Calculated properties

Compound  Space group  Method  Result
HfGa  #63  DFT (r2SCAN)  electron occupation of the 5d subshell per hafnium atom 3.0; E_F-referenced center of mass of the occupied Hf 5d partial DOS -1.88 eV; electron occupation of the 4s subshell per gallium atom 1.0; E_F-referenced center of mass of the occupied Ga 4s partial DOS -6.96 eV; electron occupation of the 4p subshell per gallium atom 2.4; E_F-referenced center of mass of the occupied Ga 4p partial DOS -2.82 eV
Tl2PdBr3F  Amm2  r2SCAN+rVV10  electron occupation of the 6s subshell per thallium atom 1.9; thallium 6s band centre (filled states only, valence band top at zero) -3.83 eV; electron occupation of the 6p subshell per thallium atom 0.6; thallium 6p band centre (filled states only, valence band top at zero) -3.09 eV; electron occupation of the 4d subshell per palladium atom 8.8; palladium 4d band centre (filled states only, valence band top at zero) -2.04 eV
Cs₂RbK₃Br₆  #12  r2SCAN+rVV10  electron occupation of the 5p subshell per cesium atom 6.0; cesium 5p band centre (filled states only, valence band top at zero) -6.31 eV; electron occupation of the 4p subshell per rubidium atom 6.0; rubidium 4p band centre (filled states only, valence band top at zero) -8.89 eV; electron occupation of the 3p subshell per potassium atom 6.0; potassium 3p band centre (filled states only, valence band top at zero) -11.44 eV
BaMnSi  #129  r2SCAN+rVV10  electron occupation of the 5p subshell per barium atom 6.0; E_F-referenced center of mass of the occupied Ba 5p partial DOS -13.92 eV; electron occupation of the 3d subshell per manganese atom 5.5; E_F-referenced center of mass of the occupied Mn 3d partial DOS -3.26 eV; electron occupation of the 3p subshell per silicon atom 4.0; E_F-referenced center of mass of the occupied Si 3p partial DOS -2.03 eV
MgAuGa₃  #11  DFT (r2SCAN)  electron occupation of the 5d subshell per gold atom 9.6; E_F-referenced center of mass of the occupied Au 5d partial DOS -5.67 eV; electron occupation of the 4s subshell per gallium atom 1.2; E_F-referenced center of mass of the occupied Ga 4s partial DOS -6.24 eV; electron occupation of the 4p subshell per gallium atom 2.3; E_F-referenced center of mass of the occupied Ga 4p partial DOS -4.08 eV
RbTaMoO₆  #74  DFT (r2SCAN)  electron occupation of the 2p subshell per oxygen atom 4.9; oxygen 2p band centre (filled states only, valence band top at zero) -2.15 eV
KMnNpO₆  #149  r2SCAN+U  electron occupation of the 5f subshell per neptunium atom 3.5; neptunium 5f band centre (filled states only, valence band top at zero) -2.17 eV; electron occupation of the 2p subshell per oxygen atom 4.6; oxygen 2p band centre (filled states only, valence band top at zero) -2.52 eV
Pu₂Tc₂Ge₂C  #12  DFT (r2SCAN)  electron occupation of the 6d subshell per plutonium atom 2.3; electron occupation of the 5f subshell per plutonium atom 5.3; E_F-referenced center of mass of the occupied Pu 5f partial DOS -1.10 eV; electron occupation of the 4d subshell per technetium atom 6.0; E_F-referenced center of mass of the occupied Tc 4d partial DOS -2.66 eV; electron occupation of the 4s subshell per germanium atom 1.2
HfSnBr₆  #163  r2SCAN+rVV10  electron occupation of the 5d subshell per hafnium atom 2.5; electron occupation of the 5s subshell per tin atom 2.0; tin 5s band centre (filled states only, valence band top at zero) -4.77 eV; electron occupation of the 5p subshell per tin atom 1.4; electron occupation of the 4p subshell per bromine atom 5.3; bromine 4p band centre (filled states only, valence band top at zero) -2.40 eV
K₂U₂VSe₆  #12  r2SCAN+rVV10  electron occupation of the 3p subshell per potassium atom 6.0; potassium 3p band centre (filled states only, valence band top at zero) -14.54 eV; electron occupation of the 6d subshell per uranium atom 2.4; electron occupation of the 5f subshell per uranium atom 2.9; uranium 5f band centre (filled states only, valence band top at zero) -0.97 eV; electron occupation of the 3d subshell per vanadium atom 3.7
Cs5AtCl4  I4/m  r2SCAN+rVV10  electron occupation of the 5p subshell per cesium atom 6.0; cesium 5p band centre (filled states only, valence band top at zero) -7.01 eV; electron occupation of the 6p subshell per astatine atom 5.7; astatine 6p band centre (filled states only, valence band top at zero) -0.41 eV; electron occupation of the 3p subshell per chlorine atom 5.8; chlorine 3p band centre (filled states only, valence band top at zero) -1.32 eV
Pd₅InSn  #123  DFT (r2SCAN)  electron occupation of the 4d subshell per palladium atom 9.4; E_F-referenced center of mass of the occupied Pd 4d partial DOS -2.55 eV; electron occupation of the 5s subshell per indium atom 1.1; E_F-referenced center of mass of the occupied In 5s partial DOS -5.88 eV; electron occupation of the 5p subshell per indium atom 1.9; E_F-referenced center of mass of the occupied In 5p partial DOS -3.52 eV
TiVCo₂  #123  DFT (r2SCAN)  electron occupation of the 3d subshell per titanium atom 3.0; E_F-referenced center of mass of the occupied Ti 3d partial DOS -2.27 eV; electron occupation of the 3d subshell per vanadium atom 4.0; E_F-referenced center of mass of the occupied V 3d partial DOS -1.66 eV; electron occupation of the 3d subshell per cobalt atom 7.8; E_F-referenced center of mass of the occupied Co 3d partial DOS -2.37 eV
Cs₂GdYTe₄  #164  r2SCAN+rVV10  electron occupation of the 5p subshell per cesium atom 6.0; cesium 5p band centre (filled states only, valence band top at zero) -8.62 eV; electron occupation of the 5d subshell per gadolinium atom 1.8; electron occupation of the 4f subshell per gadolinium atom 7.1; gadolinium 4f band centre (filled states only, valence band top at zero) -5.02 eV; electron occupation of the 4d subshell per yttrium atom 1.8
Sr₆Au₂In  #71  DFT (r2SCAN)  electron occupation of the 5d subshell per gold atom 9.9; E_F-referenced center of mass of the occupied Au 5d partial DOS -4.69 eV; electron occupation of the 5s subshell per indium atom 1.7; E_F-referenced center of mass of the occupied In 5s partial DOS -4.90 eV; electron occupation of the 5p subshell per indium atom 3.6; E_F-referenced center of mass of the occupied In 5p partial DOS -0.84 eV
MgNiZn₁₁  #12  DFT (r2SCAN)  electron occupation of the 3d subshell per nickel atom 9.1; E_F-referenced center of mass of the occupied Ni 3d partial DOS -2.06 eV; electron occupation of the 3d subshell per zinc atom 10; E_F-referenced center of mass of the occupied Zn 3d partial DOS -7.97 eV